Computed values

We ran LDA on K2MgGeSe4 (I-42m) and found that its enthalpy of formation is -0.97 eV/atom.
We ran SevenNet-0 (machine-learned potential) on Sn₅SiP₆ (Cm) (remark: doubtful: it includes the strain energy of another functional's geometry) and found that its enthalpy of formation is 0.02 eV/atom.
When Cu₂As (Immm) is calculated with LDA, the enthalpy of formation is 0.06 eV/atom.
We ran LDA on Pt2Ag3 (Immm) and found that its enthalpy of formation is 0.05 eV/atom.
We ran rSCAN on Na₂SnZrSe₄ (P2/m) (remark: doubtful: it includes the strain energy of another functional's geometry) and found that its enthalpy of formation is -1.23 eV/atom.
When Au₂SnCuIn₂ (C2) is calculated with r2SCAN-L (remark: doubtful: it includes the strain energy of another functional's geometry), the enthalpy of formation is 0.01 eV/atom.
We ran PET-OMAD-S (machine-learned potential) on CdIn₂TeSSe₂ (P1) and found that its enthalpy of formation is -0.49 eV/atom.
When InAl6Sb3As4 (C2/m) is calculated with HSE06, the enthalpy of formation is -0.13 eV/atom.
When LiCuGa₂Se₄ (I-42m) is calculated with HSE06, the enthalpy of formation is -0.82 eV/atom.
We ran HSE06 on Ba₃GeSn₂O₉ (P-3m1) and found that its enthalpy of formation is -2.22 eV/atom.
When Ni7Au (Fm-3m) is calculated with PBEsol, the enthalpy of formation is 0.08 eV/atom.
When Ca₃BeN₂O (P4/mmm) is calculated with SevenNet-0 (machine-learned potential), the enthalpy of formation is -1.56 eV/atom.
When BaAg2Pb2 (I4/mmm) is calculated with HSE06, the enthalpy of formation is -0.32 eV/atom.
When TiTaNbAl₅ (P4/mmm) is calculated with PET-OMat-S (machine-learned potential), the enthalpy of formation is -0.31 eV/atom.
When RbCdIrBr₅Cl (P1) is calculated with MACE-MPA-0+D3(BJ) (machine-learned potential), the enthalpy of formation is -1.07 eV/atom.
We ran r²SCAN on ScZn₂SbO₆ (R3) and found that its enthalpy of formation is -2.18 eV/atom.
When AlTe (I4/mcm) is calculated with LAK (remark: doubtful: it includes the strain energy of another functional's geometry), the enthalpy of formation is -0.01 eV/atom.
When Rb₄KH₅ (R-3m) is calculated with optB88-vdW, the enthalpy of formation is -0.16 eV/atom.
We ran HSE06 on Ti₅Mo₄Al (P4/mmm) and found that its enthalpy of formation is -0.10 eV/atom.
We ran PBEsol on TaHfMoS₆ (P3m1) (remark: doubtful: it includes the strain energy of another functional's geometry) and found that its enthalpy of formation is -1.17 eV/atom.
We ran LAK on Zr₂Cu₂Si₂AsP (P4mm) and found that its enthalpy of formation is -0.65 eV/atom.
We ran N12 on MgHg₄STe₄ (Imm2) and found that its enthalpy of formation is -0.27 eV/atom.
When Fe7Ga (Fm-3m) is calculated with LDA (remark: doubtful: it includes the strain energy of another functional's geometry), the enthalpy of formation is 0.12 eV/atom.
When TaNb2Sn3Se6 (P-62m) is calculated with r²SCAN, the enthalpy of formation is -0.72 eV/atom.